{"compound": "a-InGaZnO₄ model prepared by cooling at 270 K/ps", "system": "O atom (bonded to 1 In, 1 Ga and 1 Zn; to 2 In, 1 Ga and 1 Zn without the defect; 2.32 Å from the defect) at interstitial H (charge -1; as a hydroxyl; nearest metals Zn at 2.5 Å, In at 2.5 Å, In at 2.7 Å, Zn at 2.7 Å and Zn at 2.8 Å)", "method": "LAK on r²SCAN geometries", "remark": "such values missed their lab check; a learned potential made the glass; the structure isn't a minimum in HSE06; it may ionize in a larger cell; metals trap two of the electrons, and in HSE06 such forms are almost never as stable as charge +1; includes a lasting rearrangement of the glass", "quadrupole coupling C_Q of ¹⁷O [MHz]": 3.54}